formula; case; method; remark; +2/+1 transition energy with respect to the valence-band top of monoclinic HfO2 [eV]; +1/0 transition energy with respect to the valence-band top of monoclinic HfO2 [eV]
V_O near the m-HfO2(001)/a-SiO2 interface; within monoclinic HfO2, 0.5 Å away from interface no. 2; r2SCAN; "one site in one model; includes a wider rearrangement of the stack; the same calculation in HSE06 missed its lab check"; 2.50; 2.58